Simulation summary

NiAl (space group Pm-3m), Pt on Al's site by r2SCAN + defect scattering theory (remark: not checked against measurements) => residual resistivity increase per at.% of defects, dilute limit 5.99 μΩ cm per at.%
gas-phase reaction IrCl(CO)3 → IrCl(CO)2 + CO by a collision-limit estimate on ωB97M(2)//PBE0-D3(BJ) with Lindemann falloff (remark: not checked against measurements) => log10 of the upper-bound first-order rate constant (s⁻¹) at 300 °C under 100 Pa of N2 2.3
reaction Mo(N(CH3)2)4* + H* → Mo(N(CH3)2)3* + HN(CH3)2* on Si-terminated Mo3Si(110) by r2SCAN+rVV10//rev-vdW-DF2 (remark: the same calculation in rev-vdW-DF2 missed its lab check; an adsorbed state has a lower form, perhaps behind a barrier; the program warned about an electronic state; only an estimate, as no saddle converged) => activation barrier with respect to the separately adsorbed reactants 1.07 eV
the Σ77 (8-23)[11-2] symmetric tilt grain boundary in diamond-cubic Si by r2SCAN (remark: not checked against measurements) => W_sep (work of separation) 2.30 J/m^2
a-Ga-Zn-O (cation ratio Ga:Zn = 1:1), O atom (bonded to 2 Ga and 1 Zn at 1.84 to 2.06 Å), quenched structure 2, no defects by HSE06 on r2SCAN geometries (remark: such values missed their lab check; a learned potential made the glass) => ¹⁷O C_Q -3.24 MHz
elementary step CH3CH2OH* → CH2CH2OH* + H* on CO-covered Rh(111) with 9.9 preadsorbed CO per nm², in-plane cell area 1.01 nm² by r2SCAN+rVV10//rev-vdW-DF2 (remark: the same calculation in rev-vdW-DF2 missed its lab check on clean surfaces' barriers; the slab's lower magnetic state isn't used) => barrier height from the adsorbed reactant to the transition state 0.87 eV, reverse activation barrier from the separately adsorbed products 0.51 eV, transition-state energy relative to that on the clean surface, both referenced to the gas phase 0.20 eV
PdIn (space group Pm-3m) by r2SCAN (remark: not checked against measurements) => ballistic-limit conductance per cross-sectional area, current crossing the (001) plane 0.833 ×10¹⁵ S/m², ballistic-limit conductance per cross-sectional area, current crossing the (110) plane 0.817 ×10¹⁵ S/m², ballistic-limit conductance per cross-sectional area, current crossing the (111) plane 0.847 ×10¹⁵ S/m², average Sharvin conductance per unit area over all plane orientations 0.829 ×10¹⁵ S/m²
dissociation of adsorbed BF2 into adsorbed BF and F on Ir(211) by harmonic transition-state theory on RPBE//rev-vdW-DF2 => log₁₀ of the forward rate constant k_f (s⁻¹) at 200 °C 1.2, log₁₀ of the forward rate constant k_f (s⁻¹) at 300 °C 3.1, log₁₀ of the forward rate constant k_f (s⁻¹) at 400 °C 4.4, log10 of the reverse rate constant in s⁻¹ at 300 °C, per site at unit coverages 5.4